Simulation summary

pristine Cu(111), reaction AlMe2(OiPr) → C5H12AlO* + H* (by C-H scission; AlMe2(OiPr) = isopropoxodimethylaluminium) at a full inhibitor layer of acetic acid (bound by AcOH → C2H3O2* + ½ H2; 6.7 per nm²), lateral cell area: 1.48 nm²
functional: r²SCAN+rVV10
remark: not checked against measurements; the inhibitors move aside, over an unknown barrier
transition-state energy referenced to the reactants at infinite separation: 0.98 eV
activation energy Ea referenced to the adsorbed state: 1.76 eV
ΔETS, inhibited minus uninhibited surface, each at its best site: 1.72 eV
ΔE_rxn (separated reactants → adsorbed products): 0.07 eV

Si₀.₅Ge₀.₅(100)(2×1) with two H per dimer (one on each atom), etch step (*Si)SiH3 + *Ge-H → *Si + *Ge + SiH4(g) (SiH4 leaving, with a neighbour's H; once the site has reacted with 2 H2), site: Si, initial bonds (Å): H 1.48, H 1.48, H 1.49, Si 2.35, bond broken: 2.35 Å, cell area: 1.22 nm²
functional: rev-vdW-DF2//r²SCAN+rVV10
remark: not checked against measurements; may include the relief of strain in an etched pit; one random arrangement of the alloy
reaction energy (to the adsorbed products, before desorption): 0.84 eV

isolated neutral Al–Os diatomic system, lowest-lying state found, measured from the free-atom dissociation limit
functional: scalar-relativistic CCSD(T)
remark: not checked against measurements
interaction energy ΔE_int at 0.8 Å: 286.2 eV

hydroxyl-covered monoclinic HfO₂(1̄11) with OH densities of 2.3 nm⁻² (terminal) and 2.3 nm⁻² (bridging), surface Hf atom (bonded to 6 O, and to Cl of the adsorbate; 1.8 Å below the adsorbate-free surface's top heavy atom; one of 2 alike) beside intact adsorbed SiCl4, areal coverage of 0.76 per square nanometer
functional: r²SCAN on r²SCAN+rVV10 geometries
remark: at best metastable, as a reacted form is lower
ground-state QTAIM charge of Hf: 2.64 e
Bader charge on core-ionised Hf, counting the hole's positive charge: 2.77 e
spread of initial-state Hf 4f7/2 binding-energy shifts over like sites (maximum minus minimum): 0.24 eV

reaction Mo((CH3)3CN)2(N(CH3)2)(NH2)* + H* → Mo((CH3)3CN)2(NH2)* + HN(CH3)2* on Mo/N-terminated β-Mo2N(001)
functional: r²SCAN+rVV10//rev-vdW-DF2
remark: the same calculation in rev-vdW-DF2 missed its lab check; the program warned about an electronic state; the saddle is only one stage's, and another may be higher; DFT didn't follow the whole path
transition-state energy relative to the separately adsorbed reactants: 1.76 eV

[CrCl₃(H₂O)₃](aq), octahedrally coordinated, quartet spin state
functional: ωB97M-V/SMD//B3LYP-D4 with 12 explicit outer waters
total IAO charge on the outer water molecules: 0.35 e

non-crystalline In₂O₃, O atom (bonded to 3 In; 2.86 Å from the defect) at interstitial H (charge -1; as H on metal; nearest metals In at 1.8 Å, In at 2.0 Å, In at 2.8 Å, In at 3.2 Å and In at 3.3 Å)
functional: DFT (r2SCAN)
remark: such values missed their lab check; a learned potential made the glass; usually not the lowest form at this charge; the sign means little, as η is near 1
nuclear quadrupole coupling constant C_Q of ¹⁷O: 5.83 MHz
electric field gradient asymmetry parameter: 0.90

tetragonal MoSi₂ (I4/mmm, #139), vacancy-mediated migration of gold, substituting for Mo, as a complex with a vacant Mo site
functional: DFT (r2SCAN)
remark: not checked against measurements; may not be converged with the cell's size
vacancy–solute binding energy, positive for attraction: 0.39 eV